Simulation summary

With SevenNet-l3i5 (machine-learned potential), we obtain for BaCaZr2O6 in No. 25 (remark: without LO-TO splitting) a highest zone-center phonon of 716 cm-1.